Calculated properties

InAlSbBi (R3m) by PBE -> lattice constant a 4.613 Å, lattice constant c 22.55 Å, density 5.664 g/cm³, mean distance to the nearest neighbour 2.758 Å, shortest distance between two atoms 2.691 Å
NiFe (Fmmm) by PBEsol -> lattice constant a 4.918 Å, lattice constant b 7.037 Å, lattice constant c 9.993 Å